According to PBE0-D3(BJ) on r2SCAN+rVV10 geometries, one H2O molecule in a-Hf2Si2O5N2 (remark: not checked against measurements; a learned potential made the glass; for the intact gas, which may also react with the glass) has a ΔE_sol (free gas → lowest-energy site, negative if exothermic, median over 5 cells) of -1.17 eV.

At the DFT (PBEsol) level, tetragonal (P42/nmc) HfO2 with Sr on 3.12% of the cation sites, compensating vacancies on 1.56% of the O sites and uncompensated vacancies on 1.56% of the O sites (stress-free, one quasi-random Hf31SrO62 cell) (remark: not checked against measurements; the tetragonal cell is distorted, and is tetragonal only on average) shows a pseudocubic lattice parameter, shortest axis of 5.079 Å, a middle pseudocubic lattice parameter of 5.079 Å and a longest edge of the pseudocubic cell of 5.139 Å.

According to DFT (PBEsol), a kink in the [1-11]-oriented step on the (110) surface of RuAl in Pm-3m, No. 221 (unreconstructed vicinal (10 7 -2) surface, kink spacing 12.0 Å, terrace width 8.9 Å, kink with 0.5 extra Al atoms relative to bulk and terraces) has an excess broken bonds per kink over a straight step (bond length ≤ 3.09 Å) of 0.67.

At the rev-vdW-DF2 level, an atom of fluorine bound to the silicon-terminated (10-12) face of TaSi2 already covered with 2.6 SiCl units per square nanometer (slab cell with a surface area of 1.53 nm²) shows a minimum adsorbate–surface F–Si distance of 1.63 Å.

At the harmonic transition-state theory on RPBE//rev-vdW-DF2 level, the reaction AlH(Cp)* → Al(Cp)* + H* on Al-terminated NiAl(100) (remark: an adsorbate's ring lies on the surface, and has nearly left its metal) shows a decadic logarithm of the forward rate coefficient in s⁻¹ at 200 °C of 7.4, a decadic logarithm of the forward rate coefficient in s⁻¹ at 300 °C of 8.5, a decadic logarithm of the forward rate coefficient in s⁻¹ at 400 °C of 9.3 and a lg(k_rev/s⁻¹) at 300 °C, site-normalised, unit coverages of 8.0.

According to DFT (PBEsol), (Sr, Mo)-codoped t-HfO2 (P42/nmc) with dopants on 6.25% and 6.25% of cation sites, respectively (stress-free, Hf28Sr2Mo2O64 SQS supercell, one configuration) (remark: the same calculation in r2SCAN+rVV10 missed its lab check; the tetragonal cell is distorted, and is tetragonal only on average) has a relative energy with respect to the ferroelectric Pca2_1 phase of -5.8 meV per formula unit.

At the optB88-vdW//rev-vdW-DF2 level, HCOOH* dissociation to COOH* + H* on Br/Mo(321) with 6.3 Br atoms/nm² (slab cell with a surface area of 1.11 nm²) (remark: the same calculation in rev-vdW-DF2 missed its lab check on clean surfaces' barriers) shows a forward activation barrier from the adsorbed reactant of 0.42 eV, a transition-state energy relative to the separately adsorbed products of 0.98 eV and a change in transition-state energy from the clean surface, with both energies relative to the gas of 0.95 eV.

At the ωB97M-V without VV10//ωB97X-D3(BJ) level, gaseous BH2(NiPr2) (name: (diisopropylamino)borane) (remark: not checked against measurements) shows an average static electronic dipole polarizability of 14.7 Å3.

According to harmonic transition-state theory on RPBE//rev-vdW-DF2, the dissociation of adsorbed CH3CH into adsorbed CH2CH and H on the Si/Ti-terminated Ti5Si3(0001) surface (remark: the program warned about an electronic state) has a decadic logarithm of the forward rate coefficient in s⁻¹ at 200 °C of 5.4, a decadic logarithm of the forward rate coefficient in s⁻¹ at 300 °C of 6.7, a decadic logarithm of the forward rate coefficient in s⁻¹ at 400 °C of 7.7 and a lg(k_rev/s⁻¹) at 300 °C, site-normalised, unit coverages of -1.1.

At the DFT (r2SCAN) level, an In atom (with a share of the trapped electrons; neighbours O at 2.16, 2.20, 2.22 and 2.22 Å; nearest metal In at 2.87 Å; 2.96 Å from the defect) at an O vacancy holding one H (charge -1; as H on metal; the missing O was bonded to 1 In and 2 Ga; nearest metals Ga at 1.8 Å, In at 2.1 Å, Ga at 2.4 Å, In at 3.0 Å and Ga at 3.6 Å) in amorphous indium-gallium oxide (1:2 In:Ga) (remark: not checked against measurements; a learned potential made the glass; it may ionize in a larger cell; metals trap two of the electrons, and in HSE06 such forms are almost never as stable as charge +1; without the cell's charged background, about 0.2 eV higher per unit of positive charge; with the core hole its sign may differ) shows an In 1s XPS binding energy shift (initial-state approximation) referenced to the mean of all In sites in the defect-free film of 0.08 eV and an initial-state contribution to the In 1s binding energy shift, referenced to the same atom with no defect present of -0.46 eV.

At the transition-state theory on r2SCAN+rVV10 level, the reaction CoCp(CO)2 → Co(C5H5)(CO)* + CO* (dissociative adsorption) on Ni(111) surface, no adsorbates or surface termination groups (in-plane supercell area 0.83 nm²) (remark: this method missed its lab check on barriers) shows a log10 of the rate constant in s⁻¹ from the adsorbed state at 100 °C of 11.1, a log10 of the rate constant in s⁻¹ from the adsorbed state at 200 °C of 11.5, a log10 of the rate constant in s⁻¹ from the adsorbed state at 300 °C of 11.7 and a log10 of the rate constant in s⁻¹ from the adsorbed state at 400 °C of 11.9.

At the PBEsol on r2SCAN+rVV10 geometries level, a perovskite (SrHfO3)_8 cell with Mg occupying 1 and W occupying 1 of the Hf positions (lowest-energy configuration found, zero stress, space group P-1, pseudocubic axes with a ≤ b ≤ c) (remark: not checked against measurements) shows an average a-axis dynamical effective charge of tungsten of 8.03 e, an average Born effective charge of W along the b axis of 8.14 e, a mean tungsten Born dynamical charge along c of 6.48 e, an average a-axis dynamical effective charge of magnesium of 2.37 e, an average Born effective charge of Mg along the b axis of 2.38 e and a mean magnesium Born dynamical charge along c of 2.74 e.

According to HSE06 on r2SCAN+rVV10 geometries, the P21/c monoclinic phase of Hf0.5Zr0.5O2 with Ga dopants on 3.12% of cation sites and P co-dopants on 3.12% (stress-free, Hf15Zr15GaPO64 SQS supercell, one configuration) (remark: not checked against measurements) has a highest occupied electronic level measured from that of the polar Pca2_1 structure, with energies lined up at the anions of 0.02 eV and a conduction band edge relative to that of the polar Pca21 phase, with levels aligned at the anions of -0.13 eV.

According to rev-vdW-DF2, CH2 adsorbed on Si-terminated IrSi(011) (axes b < a < c) precovered with 7.6 Si per nm² (slab cell with a surface area of 1.57 nm²) (remark: this method missed its lab check on clean surfaces) has a formation energy ΔE_f with respect to gaseous CH4 and H2 of -0.13 eV and an E_ads − E_ads(clean surface), positive if weaker of -0.85 eV.

At the PBEsol ΔSCF on r2SCAN geometries level, a Ge-on-Zn substitution (Ge_{Zn}) in sphalerite ZnSe (charge +2, atom: Zn with 4 Se at 2.42 to 2.57 Å, 4.1 Å from the defect) (remark: such values missed their lab check, which had only other elements) shows a Zn 2p core-level binding energy shift from the defect-free crystal of 0.70 eV.

At the DD-RSH-CAM level, a Sb-on-Al substitution (Sb_{Al}) in InAlP2 in P-4m2, No. 115 shows an ε(2+/1+) − E_v of 1.04 eV, an E_c − ε(2+/1+) of 1.33 eV, an ε(1+/0) − E_v of 1.35 eV, an E_c − ε(1+/0) of 1.02 eV, an ε(0/1-) − E_v of 2.16 eV and an E_c − ε(0/1-) of 0.21 eV.

According to DFT (PBEsol), the band of the bend of OH bonded to Si (mixed with the motion of the slab's own bonds; Si-O stretch of OH bonded to Si; the lower in wavenumber of 2 such; 2 modes per cell) at the reacting site before the step O-HfCl3* + HCOOH → O-HfCl2(O2CH)* + HCl (earlier: HfCl4 binds at O-H and loses Cl as HCl) on (101)-oriented alpha-cristobalite SiO2 with 4.9 Q3 Si-OH surface sites per nm² (1.6 nm² per periodic cell) (remark: such values missed their lab check in r2SCAN+rVV10; less sure, as it couples to atoms that were held) has an intensity-weighted band center in the harmonic approximation of 847 1/cm.

At the r2SCAN+rVV10 level, zinc- and tin-codoped wurtzite GaN, with 4.17% and 4.17% of cation sites occupied, respectively (zero external stress, single Ga44Zn2Sn2N48 SQS cell, concerted ferroelectric switching via layered hexagonal geometry) shows a volume per cation at the transition state of 22.54 Å3, an axial ratio c/a at the transition state of 1.426 and a computed band-gap energy (at the transition state) of 1.66 eV.

According to optB88-vdW//rev-vdW-DF2, the step in which adsorbed CH2CH(CH2)O and adsorbed O react to give adsorbed CH2CH(CH)O and adsorbed OH on Ir(100) (remark: the same calculation in rev-vdW-DF2 missed its lab check) has an E_act vs. separately adsorbed reactants of 1.03 eV.

According to HSE06-D3(BJ)//r2SCAN+rVV10, the etch step *AsH + HF(g) → F (on 1 Ga) + *AsH-H (HF splitting its H-F bond; once the site has reacted with 1 HF) on pristine In0.5Ga0.5As(110) (A_cell = 1.46 nm²) (remark: its k-points omit Γ, so the gap may be too wide; the alloy is an ordered stand-in) has a computed E_gap (thin slab, incl. surface states, before reaction) of 2.01 eV, a vacuum-referenced highest occupied eigenvalue of the slab prior to the step of -5.75 eV, an E_LUMO − E_vac of the slab before reaction of -3.74 eV and a computed bandgap of the thin slab with surface states in the adsorbed-product configuration of 2.01 eV.

At the LAK ΔSCF on r2SCAN geometries level, an added O atom (bonded to 6 Ti at 2.17 to 2.21 Å; 4.2 Å into the electrode from the electrode's outer plane) at O on N's site (4.2 Å into the electrode from the electrode's outer plane) in a stack of metal-insulator-metal stack (amorphous HfO2, TiN(001) electrodes) (remark: atoms' shifts narrowly missed their lab check; one small model of the interface; the stack has a lower, rebuilt form) shows an O 1s BE (vs. E_F, calibrated to one measured line) of 531.39 eV.

At the harmonic transition-state theory on optB88-vdW//rev-vdW-DF2 level, the reaction RuCp2* → Ru(cyclo[CCHCHCHCH])(Cp)* + H* on Ru(0001) precovered with 7.5 NH per nm² (slab cell with a surface area of 1.59 nm²) (remark: the same calculation in rev-vdW-DF2 missed its lab check on clean surfaces' barriers; the layer has a lower arrangement that the search missed; any barrier to entering the layer is left out; may be too fast, as any rise to the separated fragments isn't counted) shows a log10 of the reactive sticking coefficient at 300 °C, neglecting site blocking by the layer of -0.4.

At the hybrid DFT (HSE06) level, Ir on In's site in bixbyite In2O3 in Ia-3 (charge +2, spin 1, on the In site with 6 O at a mean 2.18 Å, about Ci symmetry, nucleus: Ir with 6 O at 1.90 to 2.02 Å, part of the defect and with the most spin) (remark: transition-metal guests' couplings missed their lab check; much of the isotropic part may be the PAW potential's error; the PAW potential made test molecules' isotropic parts too large; the orbital term is left out, and may be large; the isotropic part lacks core polarization; in a test radical the isotropic part was over 25% off the all-electron value) shows a ¹⁹³Ir A-tensor principal component of least magnitude of -50.9 MHz, a ¹⁹³Ir A-tensor principal component (middle by magnitude) of -81.9 MHz and a principal ¹⁹³Ir hyperfine coupling constant (largest in magnitude) of -83.0 MHz.

At the DD-PBE0 on HSE06 geometries level, a Cl–N defect pair (Cl_{O}–N_{O}) in monoclinic ZrO2 (charge +3, spin 1/2, on the O site with 3 Zr at a mean 2.09 Å and the O site with 3 Zr at a mean 2.09 Å, about C1 symmetry, nucleus: Zr with 6 O at 2.07 to 2.34 Å and 1 N at 2.26 Å, 2.26 Å from the atom with the most spin) (remark: the isotropic part is numerically unsure by about 3 MHz; the isotropic part lacks core polarization) shows an isotropic hyperfine parameter a for zirconium-91 of 6.38 MHz.